DFT results

Calculations on AgCdGaTeSe2 (C2221) with r²SCAN with the gap of HSE06, with independent particles yield a k (film, λ = 248 nm) of 1.45 and a film refractive index at 248 nm of 2.77. Calculations on bismuth pyrotitanate (Bi2Ti2O7) (Fd-3m, cubic) with r²SCAN with the gap of HSE06, with independent particles yield a k (film, λ = 248 nm) of 2.11 and a film refractive index at 248 nm of 2.64. Calculations on TlAsO2 (Pbcm, orthorhombic) with r²SCAN with the gap of HSE06, with independent particles yield a k (film, λ = 248 nm) of 1.14 and a film refractive index at 248 nm of 2.92. With r²SCAN+U with the gap of HSE06, with independent particles, we obtain for Mo2V2O11 (C2/m, monoclinic) a k (film, λ = 248 nm) of 1.48 and a film refractive index at 248 nm of 2.76.